Relaxed structures from a DFT study of the reaction O-WF5* + AcOH → O-WF4(OAc)* + HF (co-reactant's ligand exchange; following O-H* + WF6 → O-WF5* + HF; the grafted W is bonded to one O of the surface) on α-cristobalite SiO2(101) with 4.9 single silanols per nm²

They can include metastable forms, forms that only their symmetry keeps from distorting, and reference structures, such as a clean host or a free molecule. Many lattices were held, and may come from another functional. Learned potentials proposed many of the starting structures, and made any amorphous part.

A slab (2 C, 5 F, 19 H, 66 O, 32 Si and 1 W atoms), relaxed in r2SCAN+rVV10 with the first 40 atoms held:
125
Lattice="12.8567 0 0 -2.0524 12.6918 0 0 0 25" pbc="T T F"
H 7.08 2.814 6
H 3.353 5.987 6
H -0.375 9.16 6
H 8.755 12.333 6
H 1.73 0.184 6.474
H 10.859 3.357 6.474
H 7.132 6.53 6.474
H 3.405 9.703 6.474
O 5.86 1.102 7.332
O 2.133 4.275 7.332
O 11.262 7.448 7.332
O 7.535 10.621 7.332
Si 6.589 2.542 7.355
Si 2.862 5.715 7.355
Si -0.866 8.888 7.355
Si 8.264 12.061 7.355
Si 2.254 0.294 7.843
O 9.266 0.518 7.774
Si 11.383 3.467 7.843
O 5.539 3.691 7.774
Si 7.656 6.64 7.843
O 1.812 6.864 7.774
Si 3.929 9.813 7.843
O 10.942 10.037 7.774
O 0 2.816 7.898
O 9.129 5.989 7.898
O 5.402 9.162 7.898
O 1.675 12.335 7.898
Si 5.232 0.017 8.345
O 2.383 1.84 8.29
Si 1.505 3.19 8.345
O 11.512 5.013 8.29
Si 10.634 6.363 8.345
O 7.785 8.186 8.29
Si 6.907 9.536 8.345
O 4.058 11.358 8.29
O 7.806 2.577 8.414
O 4.078 5.75 8.414
O 0.351 8.923 8.414
O 9.48 12.096 8.414
Si 9.107 1.722 8.848
O 10.41 2.675 8.869
Si 5.375 4.892 8.855
O 6.682 5.844 8.868
Si 1.649 8.068 8.85
O 2.957 9.017 8.867
Si 10.778 11.237 8.85
O -0.774 12.192 8.867
O 5.291 0.642 9.832
O 1.528 3.819 9.833
O 10.658 6.997 9.829
O 6.947 10.162 9.83
O 1.429 7.513 10.349
O 10.565 10.648 10.337
O 8.915 1.159 10.353
O 5.158 4.322 10.352
O 1.817 11.615 11.214
Si 4.632 0.347 11.271
O 0.142 2.134 11.284
Si 0.911 3.561 11.301
O 9.247 5.316 11.265
Si 10.044 6.731 11.293
O 5.593 8.439 11.274
Si 6.338 9.874 11.292
O 3.602 1.532 11.622
O 5.283 11.061 11.624
O -0.107 4.752 11.675
O 9.021 7.917 11.681
Si 9.446 1.342 11.869
Si 5.681 4.464 11.878
Si 1.978 7.672 11.863
Si -1.743 10.828 11.85
O 7.167 3.848 12.011
O 3.45 7.018 11.97
O -0.27 10.186 11.988
O 10.907 0.7 12.067
O -1.607 12.391 12.236
O 9.54 2.889 12.322
O 5.793 6.012 12.341
O 2.114 9.223 12.316
Si 1.252 10.59 12.343
O 5.803 0.352 12.401
Si 12.452 1.064 12.373
O 2.101 3.555 12.397
Si 8.688 4.262 12.363
O 11.221 6.732 12.395
Si 4.969 7.405 12.356
O 7.513 9.949 12.392
Si 5.1 12.226 12.715
O 8.41 0.534 12.827
Si 3.393 2.66 12.77
O 4.682 3.637 12.844
Si -0.306 5.904 12.808
O 0.975 6.884 12.846
Si 8.816 9.073 12.798
O 10.101 10.056 12.841
O 5.117 8.18 13.768
O 1.373 11.362 13.769
O 12.548 1.668 13.876
O 8.897 4.867 13.861
H 8.629 5.778 14.04
H 3.267 0.98 14.234
H 0.565 1.894 14.219
O 3.085 1.929 14.188
O 8.571 8.331 14.219
O 4.917 11.498 14.172
O -0.467 5.286 14.293
H 11.53 4.906 14.501
H 1.912 10.971 14.474
H 4.815 7.818 14.605
H 7.978 8.78 14.834
H 10.416 1.472 15.136
H 9.45 2.976 15.326
O 7.3 1.816 15.496
F 6.709 10.354 15.531
H 6.543 1.21 15.689
C 9.649 1.981 15.721
F 3.184 10.439 15.663
C 8.408 1.173 15.751
W 4.983 10.974 15.941
O 6.409 12.651 16.027
F 4.914 9.139 16.334
F 3.915 12.532 16.366
H 10.027 2.055 16.745
F 5.353 11.123 17.745

A slab (2 C, 5 F, 19 H, 66 O, 32 Si and 1 W atoms), relaxed in r2SCAN+rVV10 with the first 40 atoms held:
125
Lattice="12.8567 0 0 -2.0524 12.6918 0 0 0 25" pbc="T T F"
H 7.08 2.814 6
H 3.353 5.987 6
H -0.375 9.16 6
H 8.755 12.333 6
H 1.73 0.184 6.474
H 10.859 3.357 6.474
H 7.132 6.53 6.474
H 3.405 9.703 6.474
O 5.86 1.102 7.332
O 2.133 4.275 7.332
O 11.262 7.448 7.332
O 7.535 10.621 7.332
Si 6.589 2.542 7.355
Si 2.862 5.715 7.355
Si -0.866 8.888 7.355
Si 8.264 12.061 7.355
Si 2.254 0.294 7.843
O 9.266 0.518 7.774
Si 11.383 3.467 7.843
O 5.539 3.691 7.774
Si 7.656 6.64 7.843
O 1.812 6.864 7.774
Si 3.929 9.813 7.843
O 10.942 10.037 7.774
O 0 2.816 7.898
O 9.129 5.989 7.898
O 5.402 9.162 7.898
O 1.675 12.335 7.898
Si 5.232 0.017 8.345
O 2.383 1.84 8.29
Si 1.505 3.19 8.345
O 11.512 5.013 8.29
Si 10.634 6.363 8.345
O 7.785 8.186 8.29
Si 6.907 9.536 8.345
O 4.058 11.358 8.29
O 7.806 2.577 8.414
O 4.078 5.75 8.414
O 0.351 8.923 8.414
O 9.48 12.096 8.414
Si 1.648 8.065 8.849
Si 9.108 1.723 8.851
O 10.411 2.675 8.869
Si 5.373 4.891 8.853
O 6.681 5.843 8.867
O 2.955 9.02 8.867
Si 10.779 11.236 8.852
O -0.773 12.191 8.866
O 5.253 0.632 9.847
O 1.507 3.853 9.809
O 10.706 6.995 9.822
O 6.939 10.17 9.833
O 5.153 4.305 10.343
O 1.436 7.483 10.336
O 10.569 10.646 10.339
O 8.925 1.172 10.364
O 9.294 5.289 11.224
O 5.602 8.425 11.246
Si 4.649 0.369 11.322
O 0.228 2.117 11.292
Si 0.921 3.58 11.283
Si 10.079 6.709 11.273
Si 6.359 9.85 11.301
O 1.848 11.633 11.329
O 9.041 7.895 11.613
O 3.645 1.553 11.744
O -0.143 4.727 11.674
O 5.313 11.022 11.71
Si 1.992 7.648 11.846
Si 9.488 1.352 11.871
Si 5.714 4.462 11.854
Si -1.723 10.805 11.851
O 10.958 0.731 12.044
O 7.197 3.831 11.951
O 3.465 6.989 11.96
O -0.256 10.147 11.972
O 2.153 3.667 12.315
Si 8.703 4.269 12.336
O 5.846 6.015 12.282
Si 4.987 7.383 12.323
O 2.134 9.199 12.273
O -1.59 12.364 12.25
O 5.865 0.353 12.414
Si 12.506 1.059 12.38
O 9.555 2.892 12.355
O 11.228 6.723 12.403
O 7.54 9.889 12.398
Si 1.251 10.553 12.389
Si 5.152 12.232 12.746
O 8.484 0.509 12.841
Si 3.393 2.763 12.805
Si -0.298 5.887 12.807
O 0.988 6.861 12.83
Si 8.856 9.015 12.763
O 10.119 10.02 12.835
O 4.733 3.673 12.864
O 8.854 4.927 13.816
O 5.146 8.13 13.752
O -0.254 1.673 13.878
H 8.667 5.869 13.946
O 1.249 11.136 13.893
O 8.654 8.178 14.142
H 0.632 1.849 14.228
O 2.916 2.22 14.249
H 1.921 11.736 14.235
O -0.429 5.275 14.296
O 4.998 11.578 14.277
H 11.653 4.734 14.474
H 4.631 7.853 14.513
H 3.534 1.646 14.732
H 8.168 8.62 14.846
F 4.81 0.608 15.151
H 10.148 1.854 15.175
H 5.693 1.011 15.251
O 7.034 1.734 15.34
F 7.042 10.256 15.303
H 9.08 3.279 15.399
C 8.148 1.396 15.701
C 9.332 2.286 15.763
F 4.592 9.515 16.003
W 5.526 11.112 15.976
O 8.401 0.145 16.114
H 9.683 2.325 16.799
F 4.06 11.799 16.857
F 6.303 10.763 17.624

A slab (2 C, 5 F, 19 H, 66 O, 32 Si and 1 W atoms), relaxed in r2SCAN+rVV10 with the first 40 atoms held:
125
Lattice="12.8567 0 0 -2.0524 12.6918 0 0 0 25" pbc="T T F"
H 7.08 2.814 6
H 3.353 5.987 6
H -0.375 9.16 6
H 8.755 12.333 6
H 1.73 0.184 6.474
H 10.859 3.357 6.474
H 7.132 6.53 6.474
H 3.405 9.703 6.474
O 5.86 1.102 7.332
O 2.133 4.275 7.332
O 11.262 7.448 7.332
O 7.535 10.621 7.332
Si 6.589 2.542 7.355
Si 2.862 5.715 7.355
Si -0.866 8.888 7.355
Si 8.264 12.061 7.355
Si 2.254 0.294 7.843
O 9.266 0.518 7.774
Si 11.383 3.467 7.843
O 5.539 3.691 7.774
Si 7.656 6.64 7.843
O 1.812 6.864 7.774
Si 3.929 9.813 7.843
O 10.942 10.037 7.774
O 0 2.816 7.898
O 9.129 5.989 7.898
O 5.402 9.162 7.898
O 1.675 12.335 7.898
Si 5.232 0.017 8.345
O 2.383 1.84 8.29
Si 1.505 3.19 8.345
O 11.512 5.013 8.29
Si 10.634 6.363 8.345
O 7.785 8.186 8.29
Si 6.907 9.536 8.345
O 4.058 11.358 8.29
O 7.806 2.577 8.414
O 4.078 5.75 8.414
O 0.351 8.923 8.414
O 9.48 12.096 8.414
Si 9.109 1.719 8.844
Si 10.778 11.238 8.848
O 10.407 2.678 8.867
Si 5.38 4.895 8.856
O 6.683 5.848 8.865
Si 1.644 8.064 8.852
O 2.953 9.015 8.869
O -0.773 12.191 8.866
O 5.255 0.636 9.838
O 1.56 3.833 9.823
O 10.65 7.014 9.821
O 6.934 10.152 9.841
O 8.936 1.114 10.333
O 1.386 7.487 10.338
O 10.548 10.664 10.333
O 5.217 4.331 10.365
O 0.157 2.112 11.205
Si 4.619 0.361 11.293
Si 0.909 3.544 11.265
O 9.245 5.346 11.261
Si 10.021 6.772 11.282
O 5.507 8.466 11.252
Si 6.316 9.865 11.305
O 1.803 11.63 11.274
O -0.14 4.719 11.613
O 3.607 1.559 11.669
O 9.004 7.956 11.664
O 5.294 11.078 11.666
Si 9.479 1.336 11.84
Si 11.102 10.834 11.844
Si 5.699 4.522 11.902
O 3.411 6.989 11.93
Si 1.936 7.628 11.854
O -0.294 10.16 11.955
O 10.942 0.713 12.075
O 7.18 3.914 12.141
O 9.583 2.905 12.19
O -1.576 12.394 12.239
Si 12.493 1.074 12.343
Si 8.737 4.266 12.349
O 5.782 6.072 12.348
O 2.066 9.178 12.299
Si 1.221 10.555 12.346
O 5.814 0.39 12.394
O 2.066 3.564 12.397
O 11.214 6.759 12.371
Si 4.903 7.439 12.361
O 7.466 9.883 12.435
Si -0.36 5.857 12.746
Si 5.116 12.278 12.712
O 8.43 0.574 12.813
Si 3.387 2.714 12.784
O 4.667 3.703 12.843
O 0.941 6.813 12.841
Si 8.82 9.076 12.837
O 10.072 10.101 12.836
O -0.168 1.772 13.804
O 4.905 8.163 13.799
O 1.345 11.271 13.796
O 8.972 4.858 13.861
H 9.889 5.036 14.13
H 0.713 1.684 14.196
O 3.049 2.078 14.24
O -0.758 5.139 14.156
O 4.923 11.64 14.224
H -0.417 4.249 14.307
O 8.759 8.448 14.308
H 5.526 7.825 14.481
H 1.623 10.733 14.546
H 3.623 1.388 14.594
H 8.077 7.815 14.589
H 7.734 4.789 15.014
H 4.223 5.053 15.223
O 6.666 6.837 15.281
O 6.866 4.618 15.465
C 6.187 5.742 15.566
F 3.133 10.243 15.695
F 5.281 0.137 15.806
C 4.781 5.545 16.026
W 4.503 11.476 15.996
H 4.317 6.5 16.263
F 5.656 10.067 16.255
F 7.85 0.009 16.46
H 4.758 4.874 16.886
F 4.042 11.433 17.793

A slab (2 C, 5 F, 19 H, 66 O, 32 Si and 1 W atoms), relaxed in r2SCAN+rVV10 with the first 40 atoms held:
125
Lattice="12.8567 0 0 -2.0524 12.6918 0 0 0 25" pbc="T T F"
H 7.08 2.814 6
H 3.353 5.987 6
H -0.375 9.16 6
H 8.755 12.333 6
H 1.73 0.184 6.474
H 10.859 3.357 6.474
H 7.132 6.53 6.474
H 3.405 9.703 6.474
O 5.86 1.102 7.332
O 2.133 4.275 7.332
O 11.262 7.448 7.332
O 7.535 10.621 7.332
Si 6.589 2.542 7.355
Si 2.862 5.715 7.355
Si -0.866 8.888 7.355
Si 8.264 12.061 7.355
Si 2.254 0.294 7.843
O 9.266 0.518 7.774
Si 11.383 3.467 7.843
O 5.539 3.691 7.774
Si 7.656 6.64 7.843
O 1.812 6.864 7.774
Si 3.929 9.813 7.843
O 10.942 10.037 7.774
O 0 2.816 7.898
O 9.129 5.989 7.898
O 5.402 9.162 7.898
O 1.675 12.335 7.898
Si 5.232 0.017 8.345
O 2.383 1.84 8.29
Si 1.505 3.19 8.345
O 11.512 5.013 8.29
Si 10.634 6.363 8.345
O 7.785 8.186 8.29
Si 6.907 9.536 8.345
O 4.058 11.358 8.29
O 7.806 2.577 8.414
O 4.078 5.75 8.414
O 0.351 8.923 8.414
O 9.48 12.096 8.414
Si 9.108 1.722 8.849
Si 1.643 8.064 8.844
Si 10.778 11.238 8.846
O 10.412 2.673 8.867
Si 5.377 4.895 8.858
O 6.683 5.846 8.865
O 2.954 9.014 8.869
O -0.773 12.19 8.868
O 5.262 0.637 9.836
O 1.526 3.824 9.83
O 10.726 6.995 9.82
O 6.945 10.13 9.859
O 1.367 7.478 10.318
O 10.547 10.647 10.328
O 8.921 1.151 10.35
O 5.183 4.353 10.37
O 9.319 5.252 11.177
O 5.535 8.408 11.24
O 1.795 11.629 11.25
Si 4.624 0.352 11.289
O 0.195 2.088 11.264
Si 0.917 3.538 11.296
Si 10.08 6.678 11.255
Si 6.333 9.808 11.32
O 9.034 7.867 11.578
O 3.621 1.546 11.681
O -0.137 4.7 11.683
O 5.325 11.011 11.731
Si 1.946 7.627 11.816
Si -1.747 10.798 11.836
Si 9.472 1.345 11.862
Si 5.701 4.503 11.9
O 3.41 6.954 11.853
O -0.281 10.135 11.945
O 10.935 0.703 12.042
O 7.188 3.895 12.047
O 2.109 9.181 12.241
O 9.557 2.891 12.301
Si 8.73 4.281 12.34
Si 4.882 7.398 12.336
Si 1.239 10.54 12.318
O -1.608 12.347 12.263
O 5.826 0.344 12.383
Si 12.48 1.044 12.371
O 2.108 3.574 12.388
O 5.778 6.047 12.395
O 11.212 6.7 12.408
O 7.48 9.76 12.471
Si 8.858 8.963 12.748
Si 5.126 12.247 12.731
O 8.441 0.534 12.819
Si 3.403 2.704 12.798
Si -0.31 5.859 12.811
O 0.955 6.862 12.829
O 10.089 10.002 12.81
O 4.704 3.664 12.857
O 8.982 5.066 13.731
O 4.763 8.153 13.757
O 1.37 11.236 13.777
O -0.258 1.685 13.854
H 0.628 1.797 14.223
O 3.047 2.061 14.245
H 9.316 7.37 14.195
O 8.743 8.154 14.178
O -0.43 5.26 14.304
O 4.914 11.66 14.267
H 11.771 4.573 14.455
H 8.316 5.051 14.457
H 5.413 8.014 14.466
H 1.643 10.687 14.52
H 3.596 1.345 14.586
H 7.458 7.555 15.149
O 7.136 5.213 15.607
O 6.598 7.4 15.623
F 5.172 0.217 15.697
H 4.242 6.161 15.76
F 3.125 10.307 15.763
C 6.353 6.103 15.871
W 4.426 11.618 16.028
F 5.624 10.279 16.438
F 7.711 0.225 16.459
C 5.013 5.892 16.489
H 4.896 4.851 16.777
H 4.885 6.554 17.346
F 3.889 11.679 17.804

A slab (2 C, 5 F, 19 H, 66 O, 32 Si and 1 W atoms), relaxed in r2SCAN+rVV10 with the first 40 atoms held:
125
Lattice="12.8567 0 0 -2.0524 12.6918 0 0 0 25" pbc="T T F"
H 7.08 2.814 6
H 3.353 5.987 6
H -0.375 9.16 6
H 8.755 12.333 6
H 1.73 0.184 6.474
H 10.859 3.357 6.474
H 7.132 6.53 6.474
H 3.405 9.703 6.474
O 5.86 1.102 7.332
O 2.133 4.275 7.332
O 11.262 7.448 7.332
O 7.535 10.621 7.332
Si 6.589 2.542 7.355
Si 2.862 5.715 7.355
Si -0.866 8.888 7.355
Si 8.264 12.061 7.355
Si 2.254 0.294 7.843
O 9.266 0.518 7.774
Si 11.383 3.467 7.843
O 5.539 3.691 7.774
Si 7.656 6.64 7.843
O 1.812 6.864 7.774
Si 3.929 9.813 7.843
O 10.942 10.037 7.774
O 0 2.816 7.898
O 9.129 5.989 7.898
O 5.402 9.162 7.898
O 1.675 12.335 7.898
Si 5.232 0.017 8.345
O 2.383 1.84 8.29
Si 1.505 3.19 8.345
O 11.512 5.013 8.29
Si 10.634 6.363 8.345
O 7.785 8.186 8.29
Si 6.907 9.536 8.345
O 4.058 11.358 8.29
O 7.806 2.577 8.414
O 4.078 5.75 8.414
O 0.351 8.923 8.414
O 9.48 12.096 8.414
Si 9.106 1.723 8.841
O 10.411 2.673 8.868
Si 5.38 4.893 8.853
O 6.681 5.851 8.863
Si 1.649 8.064 8.856
O 2.954 9.019 8.867
Si 10.777 11.238 8.852
O -0.772 12.188 8.868
O 5.248 0.634 9.839
O 1.554 3.806 9.834
O 10.681 7.014 9.818
O 6.918 10.175 9.83
O 8.904 1.143 10.338
O 5.214 4.307 10.347
O 10.533 10.673 10.344
O 1.438 7.497 10.354
O 9.261 5.302 11.194
Si 4.607 0.385 11.298
O 0.142 2.118 11.266
Si 0.926 3.539 11.295
Si 10.032 6.727 11.261
O 5.498 8.487 11.254
Si 6.297 9.888 11.288
O 1.783 11.656 11.293
O -0.113 4.732 11.619
O 8.996 7.909 11.623
O 3.599 1.584 11.668
O 5.285 11.093 11.681
Si 9.454 1.353 11.839
Si 5.715 4.52 11.875
Si 1.947 7.658 11.886
Si 11.072 10.828 11.863
O 3.423 7.033 12.047
O -0.313 10.18 11.969
O 10.897 0.662 12.053
O 7.193 3.901 12.098
O 9.585 2.905 12.245
O 5.835 6.085 12.25
Si 8.737 4.282 12.345
O 2.055 9.215 12.319
O -1.653 12.377 12.307
O 5.811 0.407 12.392
Si 12.441 1.082 12.376
O 2.083 3.558 12.419
O 11.193 6.729 12.385
Si 4.951 7.431 12.369
O 7.474 9.899 12.39
Si 1.2 10.584 12.364
Si 5.097 12.291 12.732
O 8.431 0.569 12.831
Si 3.424 2.729 12.815
O 4.675 3.75 12.831
Si -0.351 5.858 12.759
O 0.92 6.854 12.845
Si 8.786 9.032 12.773
O 10.058 10.032 12.843
O -0.27 1.813 13.809
O 8.962 4.983 13.8
O 5.04 8.085 13.845
O 1.293 11.298 13.82
H 8.168 12.207 14.04
H 9.867 4.942 14.146
O -0.72 5.142 14.173
O 8.499 8.31 14.202
O 4.919 11.657 14.245
O 3.329 2.088 14.29
H 8.698 7.366 14.255
H 5.9 8.219 14.26
H 2.947 1.211 14.391
H -0.313 4.283 14.351
H 12.327 1.248 14.571
H 1.632 10.778 14.557
O 8.09 11.528 14.733
F 3.221 10.059 15.545
O 9.794 12.677 15.646
C 9.01 11.747 15.684
F 5.809 9.841 15.984
W 4.593 11.236 15.998
F 3.325 12.572 16.132
H 8.882 9.731 16.339
F 5.899 12.396 16.6
C 8.944 10.732 16.771
H 8.029 10.894 17.347
H 9.808 10.832 17.424
F 4.251 10.829 17.775

A slab (2 C, 5 F, 19 H, 66 O, 32 Si and 1 W atoms), relaxed in r2SCAN+rVV10 with the first 40 atoms held:
125
Lattice="12.8567 0 0 -2.0524 12.6918 0 0 0 25" pbc="T T F"
H 7.08 2.814 6
H 3.353 5.987 6
H -0.375 9.16 6
H 8.755 12.333 6
H 1.73 0.184 6.474
H 10.859 3.357 6.474
H 7.132 6.53 6.474
H 3.405 9.703 6.474
O 5.86 1.102 7.332
O 2.133 4.275 7.332
O 11.262 7.448 7.332
O 7.535 10.621 7.332
Si 6.589 2.542 7.355
Si 2.862 5.715 7.355
Si -0.866 8.888 7.355
Si 8.264 12.061 7.355
Si 2.254 0.294 7.843
O 9.266 0.518 7.774
Si 11.383 3.467 7.843
O 5.539 3.691 7.774
Si 7.656 6.64 7.843
O 1.812 6.864 7.774
Si 3.929 9.813 7.843
O 10.942 10.037 7.774
O 0 2.816 7.898
O 9.129 5.989 7.898
O 5.402 9.162 7.898
O 1.675 12.335 7.898
Si 5.232 0.017 8.345
O 2.383 1.84 8.29
Si 1.505 3.19 8.345
O 11.512 5.013 8.29
Si 10.634 6.363 8.345
O 7.785 8.186 8.29
Si 6.907 9.536 8.345
O 4.058 11.358 8.29
O 7.806 2.577 8.414
O 4.078 5.75 8.414
O 0.351 8.923 8.414
O 9.48 12.096 8.414
Si 9.109 1.719 8.844
Si 10.778 11.238 8.847
O 10.408 2.678 8.868
Si 5.38 4.895 8.856
O 6.683 5.848 8.866
Si 1.644 8.064 8.852
O 2.953 9.015 8.869
O -0.772 12.191 8.866
O 5.255 0.635 9.839
O 1.562 3.832 9.823
O 10.652 7.013 9.821
O 6.933 10.153 9.842
O 8.934 1.114 10.332
O 1.386 7.486 10.337
O 10.545 10.662 10.332
O 5.218 4.33 10.365
O 0.164 2.106 11.203
O 5.512 8.46 11.246
Si 4.624 0.358 11.296
Si 0.914 3.539 11.266
O 9.253 5.339 11.261
Si 10.026 6.767 11.283
Si 6.321 9.859 11.308
O 1.812 11.625 11.277
O -0.138 4.711 11.617
O 3.612 1.554 11.677
O 9.008 7.949 11.665
O 5.297 11.067 11.684
Si 9.484 1.333 11.838
Si -1.751 10.829 11.84
Si 5.703 4.519 11.901
O 3.414 6.984 11.925
Si 1.938 7.624 11.853
O -0.29 10.154 11.942
O 10.948 0.707 12.062
O 7.185 3.911 12.138
O 9.588 2.9 12.193
O -1.571 12.388 12.238
Si 12.497 1.067 12.338
Si 8.741 4.261 12.349
O 5.786 6.069 12.348
O 2.068 9.173 12.302
Si 1.223 10.55 12.344
O 5.823 0.389 12.393
O 2.07 3.558 12.399
O 11.221 6.756 12.37
Si 4.906 7.435 12.356
O 7.472 9.873 12.436
Si -0.356 5.852 12.748
Si 5.123 12.276 12.72
O 8.44 0.568 12.813
Si 3.393 2.712 12.791
O 4.672 3.701 12.844
O 0.947 6.806 12.841
Si 8.828 9.069 12.838
O 10.078 10.095 12.833
O -0.172 1.763 13.801
O 4.904 8.162 13.793
O 1.332 11.264 13.795
O 8.972 4.854 13.861
H 9.889 5.034 14.13
H 0.705 1.67 14.199
O -0.758 5.139 14.159
O 4.927 11.663 14.245
O 3.059 2.083 14.25
H -0.415 4.25 14.314
O 8.771 8.441 14.309
H 5.533 7.835 14.472
H 3.65 1.412 14.616
H 8.086 7.814 14.594
H 1.601 10.731 14.55
H 7.734 4.804 15.012
H 4.239 5.017 15.275
O 6.674 6.858 15.285
O 6.865 4.637 15.464
C 6.191 5.763 15.569
F 5.215 0.245 15.67
F 3.112 10.337 15.747
C 4.789 5.574 16.04
W 4.445 11.617 16.009
H 4.309 6.534 16.216
F 7.759 0.197 16.436
F 5.607 10.253 16.42
H 4.78 4.964 16.946
F 3.902 11.71 17.78

A slab (5 F, 15 H, 64 O, 32 Si and 1 W atoms), relaxed in r2SCAN+rVV10 with the first 40 atoms held:
117
Lattice="12.8567 0 0 -2.0524 12.6918 0 0 0 25" pbc="T T F"
H 7.08 2.814 6
H 3.353 5.987 6
H -0.375 9.16 6
H 8.755 12.333 6
H 1.73 0.184 6.474
H 10.859 3.357 6.474
H 7.132 6.53 6.474
H 3.405 9.703 6.474
O 5.86 1.102 7.332
O 2.133 4.275 7.332
O 11.262 7.448 7.332
O 7.535 10.621 7.332
Si 6.589 2.542 7.355
Si 2.862 5.715 7.355
Si -0.866 8.888 7.355
Si 8.264 12.061 7.355
Si 2.254 0.294 7.843
O 9.266 0.518 7.774
Si 11.383 3.467 7.843
O 5.539 3.691 7.774
Si 7.656 6.64 7.843
O 1.812 6.864 7.774
Si 3.929 9.813 7.843
O 10.942 10.037 7.774
O 0 2.816 7.898
O 9.129 5.989 7.898
O 5.402 9.162 7.898
O 1.675 12.335 7.898
Si 5.232 0.017 8.345
O 2.383 1.84 8.29
Si 1.505 3.19 8.345
O 11.512 5.013 8.29
Si 10.634 6.363 8.345
O 7.785 8.186 8.29
Si 6.907 9.536 8.345
O 4.058 11.358 8.29
O 7.806 2.577 8.414
O 4.078 5.75 8.414
O 0.351 8.923 8.414
O 9.48 12.096 8.414
Si 9.108 1.723 8.848
Si 1.649 8.066 8.848
O 10.41 2.676 8.867
Si 5.376 4.892 8.852
O 6.68 5.847 8.867
O 2.955 9.02 8.869
Si 10.779 11.236 8.851
O -0.772 12.19 8.867
O 5.269 0.636 9.837
O 1.529 3.831 9.826
O 10.672 7.002 9.825
O 6.927 10.164 9.835
O 8.928 1.153 10.35
O 5.162 4.308 10.343
O 1.437 7.491 10.339
O 10.567 10.647 10.339
O 9.232 5.337 11.248
Si 4.628 0.375 11.289
O 0.181 2.121 11.272
Si 0.912 3.566 11.292
Si 10.046 6.738 11.285
O 5.582 8.455 11.295
Si 6.331 9.886 11.305
O 1.817 11.64 11.283
O 3.606 1.563 11.65
O -0.13 4.74 11.661
O 9.034 7.942 11.652
O 5.285 11.072 11.675
Si 9.479 1.362 11.86
Si 5.705 4.468 11.86
Si 1.974 7.647 11.855
Si -1.74 10.824 11.852
O 7.182 3.836 11.996
O 3.449 7.003 11.992
O -0.272 10.161 11.991
O 10.937 0.712 12.051
O -1.59 12.381 12.241
O 9.577 2.915 12.277
O 5.827 6.024 12.287
O 2.11 9.201 12.295
O 5.816 0.396 12.401
Si 12.48 1.067 12.375
O 2.106 3.601 12.383
Si 8.701 4.27 12.351
O 11.213 6.726 12.397
Si 4.972 7.393 12.357
O 7.511 9.949 12.404
Si 1.248 10.566 12.351
Si 5.117 12.285 12.715
O 8.435 0.568 12.818
Si 3.394 2.714 12.776
O 4.698 3.67 12.841
Si -0.319 5.883 12.803
O 0.962 6.869 12.836
Si 8.821 9.073 12.79
O 10.104 10.055 12.85
O 8.901 4.867 13.846
O 5.133 8.096 13.811
O 1.414 11.294 13.801
O -0.263 1.685 13.866
H 8.657 5.782 14.033
H 0.617 1.865 14.219
O 3.04 2.037 14.209
O 8.576 8.313 14.203
O 4.936 11.635 14.225
O -0.452 5.264 14.286
H 3.475 1.21 14.442
H 11.618 4.746 14.484
H 4.484 7.937 14.501
H 1.338 10.757 14.595
H 7.854 8.636 14.753
F 3.636 9.739 15.611
F 6.23 9.985 15.85
W 4.794 11.156 15.981
F 3.303 12.231 16.208
F 5.909 12.526 16.497
F 4.666 10.697 17.773
